Simulation summary

With DFT-HSE06, we obtain for C54-TiSi2(111)/Si(001) interface with Pt substituted for Ti (1.12 x 10^14 cm^-2) (remark: another sort of site lies lower; an idealized interface; the same calculation in r2SCAN failed its lab check) a segregation energy (from the interior of C54-TiSi2) of -1.64 eV and a shift of the electron barrier (doped less clean) of 0.17 eV.